Simulation summary

Q: What does r2SCAN+rVV10 with HSE06 band edges give for IrAs3 (110) contacted by PtCoO2 (01-12) (remark: this method failed a lab check: a barrier's change between two metals on one substrate)?
A: The n-type Schottky barrier is 1.03 eV and the p-type Schottky barrier is -0.298 eV.

Task: estimate the r2SCAN+rVV10 with HSE06 band edges result for Pt (001) bonded to zircon-structured HfSiO4 (100).
Answer: n-type Schottky barrier 3.59 eV

Q: What does r2SCAN+rVV10 give for LiOH (001) on an orthorhombic BaTiO3 (100) substrate?
A: The work of separation is 0.689 J/m2, the shortest nearest-neighbour distance across the interface is 1.64 angstrom and the potential step due to the interface dipole is -1.94 eV.

Task: estimate the HSE06 with spin–orbit coupling result for the In0.875Al0.125As0.375P0.625/Al0.0625In0.9375P heterojunction, strained to InP (001).
Answer: conduction band lineup (Al0.0625In0.9375P measured from In0.875Al0.125As0.375P0.625) 0.0934 eV, valence band lineup (In0.875Al0.125As0.375P0.625 measured from Al0.0625In0.9375P) 0.169 eV, calculated energy gap of In0.875Al0.125As0.375P0.625 1.22 eV and calculated energy gap of Al0.0625In0.9375P 1.48 eV